A Sr_Zr-C_O pair in baddeleyite (zirconium oxide) (charge -1, spin 1/2, on the O site with 3 Zr at a mean 2.09 Å, about C1 symmetry, nucleus: O with 3 Zr at 2.04 to 2.16 Å, 2.73 Å from the atom with the most spin) was studied in hybrid DFT (HSE06), where its principal component of A(¹⁷O) with the smallest absolute value equals -4.65 MHz, its ¹⁷O A-tensor eigenvalue of intermediate magnitude equals -5.05 MHz, its oxygen-17 hyperfine interaction tensor eigenvalue farthest from zero equals -16.7 MHz and its core-polarisation term of the isotropic ¹⁷O HFCC equals 3.00 MHz. Within hybrid DFT (HSE06), a F_O-Al_Si pair in zircon (ZrSiO4) (charge -1, spin 1/2, about Cs symmetry, nucleus: O with 1 Si at 1.61 Å and 2 Zr at 2.16 to 2.19 Å, 2.16 Å from the atom with the most spin) is found to have a principal component of A(¹⁷O) with the smallest absolute value of 2.37 MHz, a ¹⁷O A-tensor eigenvalue of intermediate magnitude of 8.75 MHz, an oxygen-17 hyperfine interaction tensor eigenvalue farthest from zero of 9.18 MHz and a core-polarisation term of the isotropic ¹⁷O HFCC of 0.83 MHz. A H_i-Va_Al pair in θ-aluminium oxide (charge -1, spin 1/2, on the Al site with 4 O at a mean 1.77 Å, about Cs symmetry, nucleus: O with 2 Al at 1.89 to 1.90 Å, with the most spin) was studied in hybrid DFT (HSE06), where its principal component of A(¹⁷O) with the smallest absolute value equals 83.5 MHz, its ¹⁷O A-tensor eigenvalue of intermediate magnitude equals 84.6 MHz, its oxygen-17 hyperfine interaction tensor eigenvalue farthest from zero equals -315 MHz and its core-polarisation term of the isotropic ¹⁷O HFCC equals 112 MHz. Within hybrid DFT (HSE06), a Va_Mg-Ti_Mg pair in MgO (magnesia) (charge +1, spin 1/2, about Cs symmetry, nucleus: O with 5 Mg at 2.01 to 2.07 Å, 3.06 Å from the atom with the most spin, mean of 2 alike) (remark: HSE06, which gave the structure, may spread the hole too far) is found to have a principal component of A(¹⁷O) with the smallest absolute value of 1.97 MHz, a ¹⁷O A-tensor eigenvalue of intermediate magnitude of 1.99 MHz, an oxygen-17 hyperfine interaction tensor eigenvalue farthest from zero of -15.2 MHz and a core-polarisation term of the isotropic ¹⁷O HFCC of 4.66 MHz. Within hybrid DFT (HSE06), Al on Hf's site next to N on O's site in HfZrO4 (Pc) (polar orthorhombic phase, Hf and Zr in alternate (001) planes, charge -1, spin 1/2, on the O site with 2 Hf and 1 Zr at a mean 2.11 Å, about C1 symmetry, nucleus: O with 1 Al at 1.99 Å, 1 Hf at 2.01 Å and 1 Zr at 2.14 Å, 2.64 Å from the atom with the most spin) (remark: this charge is never the stable one) is found to have a principal component of A(¹⁷O) with the smallest absolute value of -3.66 MHz, a ¹⁷O A-tensor eigenvalue of intermediate magnitude of -3.82 MHz, an oxygen-17 hyperfine interaction tensor eigenvalue farthest from zero of -16.4 MHz and a core-polarisation term of the isotropic ¹⁷O HFCC of 3.18 MHz.